r2SCAN run on novgorodovaite (CaCH₂O₃Cl), -2% isotropic strain within the (001) plane finished: longest center-to-vertex distance in the C coordination polyhedron = 1.258 Å, out-of-plane strain normal to (001) = 1.781 %
LDA run on MoCo2Al (P4/mmm), on the lattice of TiCo2Al finished: electronic DOS in a window of about ±0.2 eV centered on the Fermi energy = 1.320 states/eV per atom, mean Fermi velocity ⟨vF⟩ = 2.149 10⁵ m/s, degree of spin polarisation around EF = 1.21 %, largest atomic spin magnetic moment = 0.759 μB
MEAM (force field) run on rhombohedral NiPd (R3̄m), +2% isotropic strain within the (0001) plane finished: V/N = 13.5 A^3/atom
PBEsol run on cubic FePt (Pm3̄m), in the NiFe lattice finished: nearest-neighbor distance averaged over all atoms = 2.431 Å, mean Pt-site bond distance (CN = 8) = 2.431 Å